DFT results

* AsCo3Fe3LiP3 (P-6m2): r2SCAN meta-GGA largest local moment 2.30 μB, saturation magnetic polarisation Js 0.00 T, spin polarization ratio at the Fermi energy (absolute value) 0.00 %, min(E_non-FM) − EFM -77 meV per magnetic atom
* O6RuSb2 (P42/mnm): r2SCAN meta-GGA elastic shear modulus 86 GPa, Young's modulus (Y) 225 GPa
* NTaTi (P3m1): r2SCAN meta-GGA K0 249 GPa
* quartz-type BPO4 (P3121): HSE06 hybrid DFT E_f -2.38 eV per atom